Relaxed structures from a DFT study of interstitial O near the interface of SiO2 on GaN(1-100)

They can include metastable forms and reference structures, such as a clean host or a free molecule. Learned potentials proposed many of the starting structures, and made any amorphous part.

A periodic cell (Ga80H4N80O71Si35, charge +1, net moment 1 μB), relaxed in r2SCAN:
270
Lattice="12.7344 0 0 0 10.3688 0 -0.7418 0.9081 25.2844" pbc="T T T"
N 10.891 4.705 0.419
Ga 10.907 2.731 0.589
N 4.574 4.844 0.627
Ga 1.392 8.047 0.607
N 10.851 9.891 0.648
N 1.463 10.036 0.599
Ga 1.405 2.799 0.681
N 7.71 4.614 0.694
N 1.396 4.752 0.667
Ga 10.936 7.94 0.652
Ga 7.739 8.022 0.702
Ga 4.593 2.887 0.799
Ga 4.548 8.064 0.799
N 4.621 10.017 0.825
Ga 7.733 2.703 0.944
N 7.698 9.988 0.901
Ga 12.522 0.242 1.492
Ga 9.336 5.364 1.542
Ga 12.482 5.427 1.468
N 12.513 2.192 1.573
Ga 6.17 5.428 1.648
Ga 2.968 5.484 1.591
N 9.342 7.313 1.626
N 12.549 7.379 1.591
Ga 9.349 0.216 1.72
Ga 2.985 0.286 1.688
N 2.982 2.237 1.683
N 9.407 2.159 1.726
N 2.921 7.425 1.673
N 6.16 7.373 1.682
Ga 6.146 0.271 1.833
N 6.113 2.209 1.834
Ga 12.514 2.829 3.411
N 2.974 4.816 3.435
N 9.351 4.78 3.42
N 12.508 4.791 3.35
Ga 12.535 8.013 3.421
N 12.531 9.977 3.374
Ga 9.376 2.827 3.519
Ga 2.97 2.86 3.5
N 6.157 4.807 3.495
Ga 2.944 8.031 3.498
Ga 6.161 8.006 3.519
Ga 9.353 7.977 3.463
N 9.354 9.934 3.525
N 2.969 9.988 3.499
Ga 6.153 2.858 3.606
N 6.153 9.954 3.609
Ga 1.355 5.436 4.335
Ga 10.949 5.426 4.341
Ga 7.773 0.235 4.448
Ga 10.967 0.231 4.375
Ga 1.356 0.257 4.365
N 1.359 2.213 4.383
N 10.966 2.187 4.415
Ga 4.55 5.449 4.396
Ga 7.773 5.428 4.388
N 1.359 7.386 4.414
N 4.543 7.394 4.423
N 7.765 7.372 4.419
N 10.96 7.375 4.389
Ga 4.544 0.255 4.451
N 4.54 2.209 4.461
N 7.78 2.194 4.452
Ga 1.367 2.845 6.216
Ga 10.948 2.839 6.236
N 1.369 4.801 6.196
N 4.566 4.804 6.241
N 7.769 4.794 6.237
N 10.944 4.795 6.203
Ga 1.377 8.028 6.244
Ga 10.96 8.019 6.227
N 1.374 9.984 6.213
N 10.957 9.972 6.223
Ga 7.774 2.841 6.272
Ga 4.558 2.851 6.272
Ga 4.553 8.028 6.259
Ga 7.763 8.02 6.252
N 4.554 9.977 6.272
N 7.765 9.971 6.276
Ga 2.958 5.444 7.129
Ga 6.171 5.438 7.148
Ga 12.523 5.439 7.141
Ga -0.201 10.617 7.149
Ga 9.369 10.617 7.149
N -0.209 2.204 7.168
N 2.953 2.207 7.154
N 6.168 2.206 7.169
N 9.367 2.205 7.194
Ga 9.364 5.432 7.15
N -0.194 7.39 7.204
N 2.959 7.394 7.199
N 6.154 7.388 7.167
N 9.371 7.383 7.154
Ga 2.956 10.621 7.15
Ga 6.157 10.618 7.157
Ga 2.968 2.848 8.97
Ga 9.355 2.848 9.028
Ga -0.215 2.853 8.987
Ga 6.174 2.853 8.992
N -0.213 4.809 8.999
N 2.967 4.805 8.973
N 6.18 4.806 8.996
N 9.365 4.797 9.007
Ga -0.173 8.031 9.048
Ga 2.971 8.038 9.045
Ga 6.151 8.03 9
Ga 9.374 8.032 8.975
N -0.198 9.981 8.991
N 2.969 9.983 8.984
N 6.155 9.979 8.985
N 9.362 9.988 8.988
N 1.373 2.2 9.886
N 4.572 2.198 9.873
Ga 7.776 5.425 9.932
Ga 10.934 5.426 9.946
Ga 1.389 5.466 9.886
Ga 4.57 5.456 9.873
N 7.773 7.376 9.86
N 10.957 7.378 9.945
Ga 1.395 10.604 9.911
Ga 4.561 10.606 9.903
Ga 7.746 10.639 9.871
Ga 10.95 10.636 9.893
N 7.752 2.226 9.957
N 10.951 2.228 9.976
N 4.559 7.404 9.982
N 1.414 7.408 10.072
Ga 7.779 8.054 11.641
Ga 1.39 2.874 11.666
Ga 4.566 2.858 11.666
N 1.375 4.843 11.722
N 4.571 4.816 11.683
Ga 10.936 8.049 11.744
N 1.421 9.959 11.732
N 4.546 9.973 11.728
N 7.733 9.999 11.675
N 10.939 9.987 11.711
Ga 7.726 2.854 11.809
Ga 10.958 2.857 11.82
N 7.804 4.795 11.797
N 10.938 4.811 11.849
Ga 4.592 8.038 11.844
Ga 1.455 8.049 11.983
N 2.962 2.235 12.543
Ga -0.192 5.534 12.6
N 6.263 7.353 12.615
N 9.329 7.443 12.649
Ga -0.187 10.494 12.634
Ga 9.323 10.613 12.599
N -0.137 2.124 12.687
N 6.105 2.159 12.719
N 9.348 2.177 12.669
Ga 3.01 5.433 12.662
Ga 6.163 5.399 12.653
Ga 2.986 10.619 12.719
Ga 6.147 10.564 12.667
Ga 9.335 5.466 12.831
N -0.235 7.427 12.845
N 3.11 7.38 13.11
H 9.342 2.447 13.656
Si 2.936 2.861 14.179
O 2.881 4.446 14.156
O 6 4.433 14.184
O -0.146 9.632 14.249
O 6.102 9.56 14.193
O 9.188 9.802 14.195
H 2.886 10.285 14.195
Si 5.795 2.857 14.325
Si 6.385 7.988 14.264
Si 9.233 8.206 14.256
Si 0.054 2.411 14.377
O 0.282 5.004 14.409
Si 12.178 8.107 14.498
O 12.141 3.97 14.586
O 9.398 5.071 14.61
O 4.314 2.37 14.837
O 1.57 2.286 14.87
Si 3.644 7.489 14.905
O 7.847 7.63 14.897
O 10.635 7.78 14.919
O 5.225 7.094 14.95
O 11.686 1.583 15.166
O 6.735 2.175 15.408
O 0.184 7.395 15.736
O 3.685 8.922 15.698
O 2.872 6.436 15.851
Si 9.322 4.653 16.164
O 10.248 3.336 16.384
Si 11.277 2.151 16.638
O 7.856 4.157 16.601
Si 7.232 2.7 16.855
O 8.18 1.464 17.211
O -0.106 2.724 17.297
O 9.746 5.733 17.282
Si 3.902 9.161 17.31
Si 0.105 7.59 17.369
O 10.7 0.942 17.514
Si 2.792 6.401 17.488
O 0.42 9.168 17.544
O 2.809 10.302 17.678
O 1.24 6.572 17.918
O 6.19 2.92 18.048
O 3.621 7.704 17.978
O 5.3 9.607 18.016
O 3.42 5.08 18.17
O 11.483 7.309 18.181
Si 9.275 1.058 18.283
Si 1.438 9.988 18.485
Si 10.148 6.513 18.638
Si 0.385 2.503 18.829
O 8.924 10.022 18.898
O 0.789 0.965 19.047
O 1.61 3.471 19.061
O 8.935 7.484 19.092
O 9.377 2.269 19.353
O 4.104 2.773 19.432
Si 3.074 4.006 19.35
Si 5.696 2.53 19.533
Si 5.623 9.818 19.624
O 1.805 8.996 19.679
O 11.934 2.91 19.824
O 6.045 0.993 19.855
Si 8.515 8.829 19.88
O 10.457 5.609 19.967
O 6.898 8.906 20.093
Si 10.559 2.377 20.466
O 4.284 9.555 20.519
O 6.38 3.41 20.719
O 3.078 4.665 20.816
Si 2.892 8.762 20.835
O 3.286 7.217 20.893
O 10.81 0.869 20.956
O 8.155 5.33 21.145
O 5.451 5.801 21.206
O 9.41 9.002 21.24
Si 9.755 5.076 21.341
O 10.064 3.491 21.518
Si 6.677 4.781 21.526
Si 3.853 5.873 21.52
O 12.047 8.972 21.778
Si 10.681 9.864 21.804
O 2.049 9.138 22.149
O 10.343 5.761 22.719
Si 0.569 9.284 22.794
O 3.472 5.797 23.104
O 0.305 10.874 23.113
O 6.691 4.679 23.153
O 10.518 10.399 23.316
O 2.628 0.893 23.84
O 8.21 11.046 23.821
O 8.264 6.61 23.944
O 5.429 11.079 23.885
Si 9.871 6.468 24.107
O 5.627 6.825 24.122
Si 6.894 5.852 24.241
O 0.538 8.426 24.16
Si 9.747 1.03 24.285
Si 1.092 1.291 24.255
O 10.1 2.594 24.363
O 0.786 2.855 24.363
Si 4.035 6.629 24.36
O 10.437 7.927 24.372
Si 6.861 1.179 24.541
Si 4.029 1.307 24.496
O 4.078 2.903 24.542
O 3.474 8.11 24.515
H 7.049 8.726 24.473
O 6.959 2.751 24.663
H 0.685 6 24.986

A periodic cell (Ga80H4N80O71Si35, charge +1, net moment 1 μB), relaxed in r2SCAN:
270
Lattice="12.7344 0 0 0 10.3688 0 -0.7418 0.9081 25.2844" pbc="T T T"
N 10.891 4.701 0.415
Ga 10.909 2.728 0.588
N 4.573 4.845 0.625
Ga 1.394 8.048 0.605
N 1.464 10.038 0.599
Ga 1.406 2.8 0.683
N 7.709 4.612 0.69
N 1.397 4.752 0.667
Ga 10.938 7.938 0.653
Ga 7.738 8.022 0.708
N 10.852 9.889 0.656
Ga 4.593 2.888 0.8
Ga 4.548 8.065 0.8
N 4.622 10.018 0.826
Ga 7.734 2.703 0.945
N 7.699 9.987 0.903
Ga 12.524 0.242 1.495
Ga 9.336 5.361 1.537
Ga 12.483 5.426 1.465
N 12.514 2.192 1.575
Ga 6.169 5.427 1.646
Ga 2.968 5.485 1.591
N 9.342 7.311 1.625
N 12.551 7.378 1.591
Ga 9.35 0.216 1.724
Ga 2.986 0.287 1.689
N 2.983 2.238 1.685
N 9.408 2.158 1.726
N 2.921 7.426 1.673
N 6.16 7.372 1.683
Ga 6.146 0.271 1.835
N 6.113 2.209 1.835
N 12.51 4.791 3.349
Ga 12.516 2.829 3.413
N 2.974 4.815 3.435
N 9.351 4.779 3.417
Ga 12.537 8.013 3.422
N 12.533 9.977 3.376
Ga 9.378 2.827 3.519
Ga 2.97 2.86 3.502
N 6.154 4.806 3.493
Ga 2.944 8.031 3.499
Ga 6.159 8.005 3.522
Ga 9.354 7.976 3.464
N 9.356 9.933 3.528
N 2.97 9.988 3.5
Ga 6.153 2.857 3.608
N 6.153 9.953 3.611
Ga 1.356 5.435 4.336
Ga 10.951 5.425 4.339
Ga 7.775 0.235 4.449
Ga 10.97 0.23 4.377
Ga 1.357 0.257 4.368
N 1.36 2.213 4.386
N 10.968 2.187 4.416
Ga 4.548 5.448 4.399
Ga 7.771 5.427 4.383
N 1.359 7.386 4.416
N 4.542 7.393 4.425
N 7.766 7.371 4.418
N 10.961 7.374 4.388
Ga 4.543 0.255 4.454
N 4.54 2.209 4.462
N 7.781 2.194 4.451
Ga 1.369 2.844 6.221
Ga 10.952 2.839 6.238
N 1.37 4.8 6.196
N 4.559 4.803 6.243
N 7.764 4.793 6.23
N 10.946 4.796 6.2
Ga 1.377 8.027 6.247
Ga 10.963 8.019 6.227
N 1.375 9.983 6.215
N 10.961 9.972 6.224
Ga 7.777 2.84 6.271
Ga 4.557 2.85 6.275
Ga 4.551 8.026 6.263
Ga 7.762 8.02 6.251
N 4.552 9.976 6.275
N 7.768 9.97 6.276
Ga -0.207 5.438 7.142
Ga 2.954 5.441 7.141
Ga 6.166 5.437 7.147
Ga 9.36 5.433 7.135
N -0.206 2.204 7.174
N 2.954 2.205 7.159
N 6.171 2.205 7.165
N 9.371 2.204 7.191
N -0.193 7.389 7.206
N 2.958 7.392 7.205
N 6.153 7.387 7.165
N 9.371 7.384 7.15
Ga -0.197 10.617 7.155
Ga 2.955 10.619 7.157
Ga 6.159 10.618 7.155
Ga 9.373 10.618 7.151
Ga 2.968 2.845 8.978
Ga 9.365 2.846 9.028
Ga -0.211 2.851 8.997
Ga 6.179 2.852 8.987
N -0.212 4.809 9
N 2.954 4.801 8.986
N 6.168 4.805 8.993
N 9.351 4.796 8.982
Ga 6.15 8.027 8.999
Ga 9.374 8.037 8.973
N -0.192 9.981 8.996
N 2.966 9.98 8.991
N 6.16 9.976 8.98
N 9.37 9.991 8.989
Ga -0.169 8.032 9.052
Ga 2.967 8.033 9.054
N 1.377 2.198 9.9
N 4.579 2.194 9.867
N 7.76 2.225 9.947
Ga 4.56 5.449 9.883
Ga 7.768 5.426 9.918
Ga 10.919 5.437 9.907
Ga 1.38 5.461 9.917
N 7.773 7.377 9.855
N 10.956 7.387 9.941
Ga 1.395 10.6 9.929
Ga 4.567 10.603 9.896
Ga 7.752 10.639 9.868
Ga 10.958 10.636 9.904
N 10.957 2.225 9.986
N 4.559 7.397 9.981
N 1.411 7.404 10.085
Ga 7.78 8.057 11.637
Ga 1.404 2.87 11.685
Ga 4.583 2.854 11.661
N 4.551 4.811 11.695
Ga 10.943 8.05 11.75
N 4.562 9.958 11.712
N 7.744 10.001 11.671
N 10.959 9.992 11.726
Ga 7.742 2.855 11.796
Ga 10.97 2.868 11.837
N 1.344 4.836 11.768
N 7.782 4.796 11.775
N 10.874 4.82 11.769
Ga 4.591 8.024 11.844
N 1.412 9.95 11.755
Ga 1.444 8.032 12.003
N 2.993 2.205 12.532
Ga 6.153 5.401 12.646
Ga -0.259 5.494 12.596
N 6.266 7.353 12.614
N 9.328 7.452 12.646
Ga 9.333 10.616 12.6
N -0.111 2.167 12.73
N 6.131 2.158 12.704
N 9.357 2.181 12.671
Ga 2.992 5.401 12.709
Ga -0.183 10.519 12.68
Ga 3.003 10.595 12.701
Ga 6.155 10.562 12.657
Ga 9.305 5.476 12.801
N -0.236 7.386 12.862
N 3.11 7.358 13.122
H 9.344 2.449 13.658
Si 2.988 2.782 14.187
O 2.839 4.364 14.178
O 5.998 4.438 14.176
O 11.856 4.62 14.193
O 6.098 9.566 14.187
O 9.2 9.807 14.196
H 2.968 10.229 14.173
Si 5.844 2.856 14.31
Si 6.386 7.995 14.262
Si 9.233 8.21 14.259
O -0.16 9.605 14.268
Si 0.197 2.444 14.417
Si 12.172 8.074 14.508
O 9.248 5.104 14.59
O 4.383 2.333 14.831
O 0.238 4.098 14.829
O 1.691 2.059 14.875
Si 3.649 7.478 14.907
O 7.844 7.649 14.901
O 10.625 7.766 14.929
O 5.233 7.098 14.953
O 11.757 1.684 15.163
O 6.819 2.208 15.384
O 0.179 7.327 15.726
O 3.676 8.912 15.7
O 2.895 6.411 15.852
Si 9.276 4.682 16.148
O 10.209 3.364 16.28
Si 11.252 2.213 16.611
O 7.836 4.187 16.675
Si 7.217 2.718 16.87
O 8.129 1.474 17.282
O 9.754 5.753 17.254
Si 3.904 9.156 17.309
O 10.667 0.958 17.418
O -0.203 2.823 17.366
Si 0.122 7.551 17.355
Si 2.811 6.384 17.49
O 0.453 9.127 17.509
O 2.818 10.304 17.677
O 1.257 6.539 17.916
O 6.114 2.918 18.015
O 3.622 7.699 17.979
O 5.306 9.602 18.006
O 3.447 5.072 18.183
O 11.506 7.291 18.184
Si 9.296 1.075 18.275
Si 1.434 9.981 18.456
Si 10.155 6.515 18.622
Si 0.371 2.512 18.849
O 8.984 10.047 18.929
O 0.741 0.955 18.969
O 1.633 3.441 19.028
O 8.953 7.501 19.075
O 9.47 2.304 19.314
Si 3.074 4.005 19.362
Si 5.694 2.533 19.526
O 4.102 2.776 19.495
Si 5.634 9.823 19.61
O 1.802 9.021 19.678
O 6.056 0.998 19.84
O 12.005 2.899 19.945
O 10.445 5.599 19.95
Si 8.537 8.839 19.877
O 6.918 8.919 20.073
Si 10.583 2.387 20.495
O 4.295 9.56 20.507
O 6.417 3.414 20.689
O 3.029 4.685 20.817
Si 2.896 8.777 20.827
O 3.288 7.232 20.893
O 10.777 0.873 20.988
O 8.145 5.36 21.141
O 5.428 5.779 21.196
Si 9.743 5.086 21.331
O 9.414 8.985 21.253
O 10.036 3.499 21.522
Si 6.674 4.784 21.513
Si 3.833 5.878 21.517
O 12.053 8.978 21.777
Si 10.678 9.857 21.818
O 2.056 9.153 22.145
O 10.34 5.771 22.708
Si 0.576 9.293 22.79
O 6.692 4.676 23.142
O 3.461 5.804 23.104
O 0.306 10.882 23.112
O 10.523 10.379 23.337
O 2.629 0.896 23.843
O 8.213 11.043 23.825
O 8.263 6.608 23.944
O 5.431 11.08 23.887
Si 9.871 6.466 24.102
O 5.627 6.82 24.115
Si 6.893 5.846 24.235
O 0.546 8.433 24.156
Si 9.751 1.024 24.291
Si 1.093 1.295 24.256
O 10.107 2.587 24.364
O 0.789 2.859 24.365
Si 4.034 6.631 24.357
O 10.44 7.922 24.376
Si 6.864 1.179 24.542
Si 4.031 1.308 24.498
O 4.082 2.904 24.543
O 3.479 8.114 24.515
H 7.048 8.722 24.477
O 6.965 2.752 24.663
H 0.687 5.998 24.984

A periodic cell (Ga80H4N80O71Si35, charge +1, net moment 1 μB), relaxed in r2SCAN:
270
Lattice="12.7344 0 0 0 10.3688 0 -0.7418 0.9081 25.2844" pbc="T T T"
N 10.899 4.688 0.422
Ga 10.905 2.718 0.594
N 4.581 4.814 0.62
Ga 10.94 7.929 0.641
Ga 1.39 8.044 0.597
N 1.454 10.035 0.598
Ga 1.401 2.794 0.687
N 7.722 4.603 0.695
N 1.396 4.745 0.663
Ga 7.736 8.001 0.714
N 10.844 9.884 0.665
Ga 4.592 2.865 0.8
Ga 4.542 8.03 0.764
N 4.616 9.99 0.82
Ga 7.729 2.689 0.946
N 7.693 9.958 0.909
Ga 12.517 0.237 1.5
Ga 9.345 5.351 1.542
Ga 12.485 5.422 1.468
N 12.509 2.186 1.577
Ga 6.17 5.41 1.642
Ga 2.972 5.474 1.578
N 9.347 7.302 1.619
N 12.551 7.375 1.586
Ga 9.341 0.207 1.728
Ga 2.981 0.273 1.684
N 9.402 2.149 1.729
N 2.98 2.224 1.682
N 2.921 7.416 1.658
N 6.151 7.355 1.672
Ga 6.138 0.253 1.831
N 6.11 2.191 1.836
N 12.501 4.792 3.348
Ga 12.505 2.83 3.413
N 2.966 4.814 3.424
N 9.345 4.777 3.418
Ga 12.527 8.014 3.418
N 12.521 9.977 3.378
Ga 9.367 2.826 3.521
Ga 2.96 2.858 3.497
N 6.148 4.801 3.488
Ga 2.936 8.027 3.486
Ga 6.147 8 3.514
Ga 9.346 7.976 3.462
N 9.342 9.931 3.532
N 2.958 9.984 3.496
Ga 6.142 2.853 3.607
N 6.139 9.947 3.61
Ga 1.349 5.438 4.331
Ga 10.942 5.428 4.341
Ga 7.76 0.236 4.45
Ga 10.957 0.234 4.378
Ga 1.346 0.26 4.366
N 1.351 2.215 4.381
N 7.769 2.194 4.449
N 10.957 2.19 4.414
Ga 4.54 5.448 4.389
Ga 7.763 5.428 4.382
N 1.352 7.389 4.406
N 4.532 7.393 4.416
N 7.755 7.373 4.41
N 10.951 7.378 4.384
Ga 4.529 0.256 4.45
N 4.529 2.209 4.459
Ga 1.351 2.857 6.216
Ga 10.931 2.85 6.236
N 1.355 4.811 6.189
N 4.548 4.812 6.232
N 7.752 4.803 6.227
N 10.927 4.805 6.197
Ga 1.359 8.037 6.24
Ga 7.746 8.027 6.248
Ga 10.943 8.029 6.226
N 1.355 9.993 6.212
N 10.939 9.982 6.224
Ga 4.54 2.861 6.272
Ga 7.757 2.85 6.27
Ga 4.533 8.035 6.256
N 4.531 9.985 6.272
N 7.745 9.978 6.276
Ga 6.153 5.449 7.139
Ga 9.346 5.445 7.145
Ga 2.942 5.455 7.129
Ga 12.507 5.452 7.137
Ga 2.933 0.266 7.155
Ga 6.136 0.262 7.154
Ga 9.35 0.261 7.152
Ga 12.516 0.263 7.152
N 2.937 2.219 7.152
N 6.15 2.217 7.163
N 9.347 2.217 7.186
N 12.509 2.217 7.161
N -0.212 7.404 7.197
N 2.94 7.408 7.194
N 6.135 7.399 7.156
N 9.352 7.397 7.15
Ga -0.24 2.874 8.984
Ga 2.944 2.87 8.974
Ga 6.152 2.872 8.989
Ga 9.33 2.87 9.022
N -0.235 4.829 8.985
N 2.946 4.826 8.967
N 6.156 4.822 8.98
N 9.338 4.819 8.992
Ga 6.125 8.046 8.992
Ga -0.2 8.053 9.046
Ga 2.938 8.056 9.047
Ga 9.351 8.05 8.979
N -0.224 10.002 8.991
N 2.935 10.002 8.991
N 6.125 9.995 8.98
N 9.334 10.006 8.986
N 1.35 2.218 9.877
N 4.552 2.22 9.87
Ga 7.748 5.443 9.923
Ga 1.36 5.495 9.889
Ga 4.552 5.471 9.871
Ga 10.914 5.456 9.938
N 7.743 7.395 9.851
N 10.934 7.409 9.946
Ga 1.358 10.625 9.93
Ga 4.532 10.632 9.896
Ga 7.718 10.662 9.867
Ga 10.924 10.656 9.901
N 7.727 2.247 9.952
N 10.92 2.247 9.956
N 4.532 7.422 9.965
N 1.378 7.441 10.069
Ga 7.734 8.08 11.634
Ga 1.353 2.916 11.657
Ga 4.546 2.881 11.672
N 4.563 4.836 11.679
N 1.349 4.879 11.697
N 4.505 9.996 11.719
N 7.691 10.023 11.667
N 10.921 10.016 11.716
Ga 7.699 2.876 11.813
Ga 10.922 2.904 11.795
N 7.765 4.819 11.784
N 10.889 4.855 11.803
Ga 4.551 8.057 11.826
Ga 10.927 8.072 11.761
N 1.356 9.99 11.765
Ga 1.385 8.065 11.999
N 2.938 2.262 12.529
Ga 2.968 5.456 12.622
N 6.218 7.367 12.607
N 9.287 7.493 12.633
Ga 9.295 10.632 12.586
N -0.194 2.213 12.671
N 6.084 2.176 12.733
N 9.319 2.199 12.658
Ga 6.135 5.405 12.678
Ga -0.223 5.463 12.711
Ga -0.237 10.62 12.685
Ga 6.11 10.585 12.664
Ga 2.942 10.661 12.699
Ga 9.312 5.522 12.76
N -0.274 7.413 12.91
N 3.059 7.415 13.056
H 9.322 2.458 13.648
O 2.979 4.496 14.127
Si 2.925 2.914 14.17
O 6.086 4.421 14.224
O -0.093 4.458 14.204
O 6.011 9.574 14.182
O 9.111 9.831 14.184
H 2.876 10.302 14.187
Si 0.06 2.877 14.283
Si 6.306 8.004 14.255
Si 9.163 8.233 14.25
O -0.316 9.731 14.276
Si 5.79 2.853 14.361
Si 12.094 8.181 14.514
O 9.338 5.282 14.576
O 1.53 2.398 14.81
O 4.294 2.384 14.833
Si 3.547 7.502 14.838
O 5.131 7.1 14.92
O 7.769 7.666 14.89
O 10.556 7.817 14.94
O 11.713 2.133 15.231
O 6.684 2.116 15.458
O 2.675 6.466 15.712
O 3.585 8.915 15.674
O 0.129 7.574 15.781
Si 9.453 4.832 16.099
O 8.665 3.454 16.286
O 11.099 4.46 16.276
Si 11.702 2.084 16.831
Si 7.491 2.489 16.793
O 10.752 0.91 17.347
O 8.117 1.09 17.265
Si 2.614 6.322 17.337
Si 3.794 9.034 17.302
O 11.078 3.567 17.39
O 9.137 5.745 17.393
Si -0.069 7.537 17.398
O 0.427 1.999 17.481
O 2.634 10.075 17.75
O 3.149 4.908 17.891
O 1.09 6.503 17.86
O 3.577 7.519 17.867
O 0.188 9.043 17.941
O 6.667 3.144 18.02
O 11.229 7.114 17.968
O 5.191 9.515 17.983
Si 9.384 0.905 18.22
Si 9.92 6.449 18.643
Si 1.413 9.696 18.75
O 9.235 9.873 18.932
Si 0.662 2.125 19.093
O 9.481 2.149 19.263
Si 3.138 4.068 19.278
O 8.807 7.424 19.274
Si 5.975 2.679 19.42
O 1.864 3.113 19.368
O 4.448 3.157 19.361
O 6.066 1.087 19.549
Si 5.601 9.918 19.526
O 0.971 10.994 19.601
O 1.988 8.58 19.749
O 12.061 2.704 19.778
O 10.444 5.564 19.919
Si 8.523 8.852 19.946
O 6.912 9.083 20.05
Si 10.63 2.299 20.41
O 4.276 9.787 20.48
O 3.039 5.04 20.563
O 6.68 3.283 20.756
Si 3.049 8.805 20.944
O 10.805 0.828 21.01
O 8.241 5.316 21.216
O 5.533 5.583 21.171
Si 9.832 5.035 21.335
O 3.808 7.453 21.288
O 9.361 9.003 21.347
O 10.165 3.45 21.435
Si 3.986 5.896 21.531
Si 6.806 4.674 21.568
O 12.051 8.956 21.794
Si 10.674 9.834 21.857
O 2.068 9.242 22.136
O 10.41 5.708 22.729
Si 0.584 9.313 22.783
O 3.541 5.649 23.092
O 0.292 10.895 23.11
O 6.767 4.621 23.193
O 10.538 10.368 23.373
O 2.618 0.897 23.849
O 8.211 11.018 23.829
O 8.297 6.594 23.938
O 5.425 11.047 23.887
Si 9.904 6.437 24.1
O 5.646 6.778 24.09
O 0.577 8.443 24.143
Si 6.929 5.83 24.244
Si 9.744 1.017 24.302
Si 1.083 1.298 24.258
Si 4.052 6.558 24.332
O 10.085 2.584 24.364
O 0.782 2.862 24.365
O 10.471 7.896 24.372
Si 6.857 1.144 24.547
Si 4.028 1.289 24.498
O 4.094 2.883 24.545
O 3.477 8.038 24.489
H 7.044 8.691 24.481
O 6.952 2.712 24.681
H 0.681 5.985 24.979
